First-principles data

MgTl2SnTe4 in I-42m, Ga substituting for Sn, 1 in 4 by r2SCAN meta-GGA → substitution energy 0.29 eV
SrAgIn in P31m, Li substituting for Ag (next to 3 In and 6 Sr), 1 in 9 by GGA-PBEsol → substitution energy 0.37 eV
hexagonal Co$_6$SiGe$_2$ in P$\bar{6}$2m, arsenic substitutional on germanium, 1 out of 6 by MS-PBEl (remark: doubtful: it includes the strain energy of another functional's geometry) → substitution energy -0.03 eV
tetragonal MnFeCo$_2$Ni$_4$ in P$\bar{4}$m2, copper substitutional on manganese, 1 out of 4 by MACE-MPA-0 (machine-learned potential) → substitution energy 0.52 eV
monoclinic GaAl$_5$P$_5$As in Pm, silicon substitutional on phosphorus (site 1 of 5), 1 out of 10 by GGA-PBEsol → substitution energy 2.54 eV
trigonal NbGe$_2$ in P3$_2$12, gold substitutional on germanium, 1 out of 18 by MACE-MPA-0 (machine-learned potential) → substitution energy 1.08 eV
orthorhombic CdHg$_2$S$_2$Se in Cmc2$_1$, phosphorus substitutional on sulfur, 1 out of 12 by r2SCAN meta-GGA → substitution energy 1.70 eV
A15 Mo$_3$Si, platinum substitutional on silicon, 1 out of 8 by GGA-PBEsol → substitution energy 0.91 eV
triclinic Co$_2$Sn$_{13}$ in P$\bar{1}$, germanium substitutional on tin (site 1 of 7), 1 out of 26 by r2SCAN meta-GGA → substitution energy -0.04 eV
monoclinic Sn$_3$Ge$_8$Si$_3$ in Cm, gallium substitutional on germanium (site 5 of 8), 1 out of 16 by HSE06 hybrid DFT → substitution energy 0.09 eV
trigonal Ba$_6$PtNi in P$\bar{3}$1c, cobalt substitutional on platinum, 1 out of 4 by PET-OMat-S (machine-learned potential) → substitution energy 3.02 eV
monoclinic GeSi$_2$ in P2/m, phosphorus substitutional on silicon (next to 2 Ge and 2 Si), 1 out of 16 by PET-OMAD-S (machine-learned potential) → substitution energy 0.25 eV
L21 TiCo$_2$Al, strontium substitutional on titanium, 1 out of 8 by r2SCAN+rVV10 → substitution energy 5.50 eV
1T-PdTe$_2$, nitrogen substitutional on tellurium, 1 out of 18 by r2SCAN+D3(BJ) → substitution energy 4.31 eV
tetragonal ordered Sn$_{0.4}$Si$_{0.6}$ in I$\bar{4}$m2, bismuth substitutional on tin (site 2 of 3), 1 out of 12 by r2SCAN meta-GGA → substitution energy 1.17 eV
HfTi7C2N2 in Pmm2, P substituting for C (site 2 of 2), 1 in 8 by r2SCAN+SOC (remark: doubtful: it includes the strain energy of another functional's geometry) → substitution energy 0.56 eV
orthorhombic TiSi$_2$C$_3$ in Imm2, gallium substitutional on silicon, 1 out of 10 by DFT-LDA (remark: doubtful: it includes the strain energy of another functional's geometry) → substitution energy 2.40 eV
Ga4AlN5 in Imm2, C substituting for N (next to 4 Ga), 1 in 25 by r2SCAN+D3(BJ)-ATM (remark: doubtful: it includes the strain energy of another functional's geometry) → substitution energy 3.87 eV
triclinic Y$_3$TaO$_7$ in P$\bar{1}$, chlorine substitutional on oxygen (site 1 of 7), 1 out of 28 by GGA-PBEsol → substitution energy 3.53 eV
orthorhombic Cs$_2$PdH$_2$ in Pnnm, gold substitutional on palladium, 1 out of 6 by GGA-PBEsol → substitution energy 0.48 eV
tetragonal Pd$_5$InGe in P4/mmm, gold substitutional on palladium (12-fold site), 1 out of 20 by DFT-LDA (remark: doubtful: it includes the strain energy of another functional's geometry) → substitution energy 0.07 eV
orthorhombic In$_5$GaAs$_3$Sb$_3$ in Pmm2, silicon substitutional on indium (site 5 of 5), 1 out of 10 by BEEF-vdW (remark: doubtful) → substitution energy 1.02 eV
monoclinic In$_4$Ga$_2$PAs$_5$ in C2, titanium substitutional on indium (next to 3 As and 1 P), 1 out of 12 by r2SCAN+rVV10 → substitution energy 0.00 eV
tetragonal CaIrAl$_4$Si$_2$ in P4/mmm, tantalum substitutional on calcium, 1 out of 4 by PET-MAD-S 1.6 (machine-learned potential) → substitution energy 4.71 eV